{"formula": "GaIn4N2Sb3", "sg": "#160", "xc": "MS0", "energy of formation [eV per atom]": 0.24}
{"formula": "Ca3PbS6Sn2", "sg": "#12", "xc": "DFT (PBEsol)", "energy of formation [eV per atom]": -1.36}
{"formula": "InN8Sc6Y", "sg": "#160", "xc": "DFT (PBEsol)", "lowest optical phonon at the zone centre (negative if imaginary) [cm⁻¹]": 72.06, "mean lattice thermal conductivity at 300 K [W/(m K)]": 12.05, "lattice thermal conductivity across the c axis at 300 K [W/(m K)]": 13.73, "lattice thermal conductivity along the c axis at 300 K [W/(m K)]": 8.694, "mean lattice thermal conductivity at 300 K with a single isotope of each element [W/(m K)]": 12.06}
{"formula": "AlMg3Sc3Zn2", "sg": "#189", "xc": "MS0", "calculated band gap [eV]": 0.00}
{"formula": "Ca2Ga3Mg", "sg": "#166", "xc": "DFT (PBEsol)", "resistivity times mean free path, ρλ (along c) [10⁻¹⁶ Ω m²]": 15.52}
{"formula": "PbLaNaSeTe2", "sg": "Cmcm", "xc": "DFT (PBEsol)", "remark": "doubtful", "mean electronic relative permittivity": 12.29, "long-wavelength refractive index (mean over directions)": 3.506}
{"formula": "Ca3Li2Zn2P4", "sg": "P-3m1", "xc": "r2SCAN meta-GGA", "mean electron mass [electron masses]": 0.20}
{"formula": "AsNi2", "sg": "#225", "xc": "HSE06 hybrid DFT", "density of states within about 0.2 eV of the Fermi level [states/eV per atom]": 0.588, "mean Fermi velocity [10⁵ m/s]": 6.520, "elastic constant C11 [GPa]": 139.6, "elastic constant C12 [GPa]": 181.8, "elastic constant C44 [GPa]": 53.47}